DFT results

## InAl2NP2 (Imm2), neutral In vacancy, 30-atom cell
HISS results
calculated widest gap near the Fermi level: 1.135 eV
calculated gap between filled and empty levels: 0.895 eV
net spin moment of the cell: 1 μB
largest spin moment on one atom: 0.392 μB

## wadsleyite (magnesium orthosilicate), Sn-for-Mg substitution (site 2 of 3), 1 in 16
PBEsol results
calculated widest gap near the Fermi level: 2.526 eV
calculated gap between filled and empty levels: 2.526 eV
experiment: undoped Mg2SiO4 (forsterite, Pnma): band gap = 7.8 eV

## calcium tellurate (Pbcn, No. 60), Y-for-Ca substitution, 1 in 8
HSE06 results
remark: doubtful: the cell isn't fully relaxed
calculated widest gap near the Fermi level: 4.076 eV
calculated gap between filled and empty levels: 0.000 eV

## Ga2CaAs2 (P63/mmc, No. 194)
r²SCAN results
calculated widest gap near the Fermi level: 0.263 eV
calculated gap between filled and empty levels: 0.263 eV

## TiCdTeO6 (P312, No. 149), neutral interstitial O, 27-atom cell
HSE06 results
calculated widest gap near the Fermi level: 3.490 eV
calculated gap between filled and empty levels: 3.490 eV

## Al4CaSrO8 (Imm2, No. 44)
HSE06 results
calculated widest gap near the Fermi level: 6.051 eV
calculated gap between filled and empty levels: 6.051 eV

## alpha-SrSiO3 (C2/c), In substituting for Si (site 1 of 2), 1 in 6
r²SCAN results
calculated widest gap near the Fermi level: 4.146 eV
calculated gap between filled and empty levels: 0.000 eV

## HfGeN2O (Cm, No. 8), Si-for-N substitution (next to 2 Ge and 1 Hf), 1 in 14
HSE06 results
calculated widest gap near the Fermi level: 1.902 eV
calculated gap between filled and empty levels: 1.902 eV
net spin moment of the cell: 1 μB
largest spin moment on one atom: 0.352 μB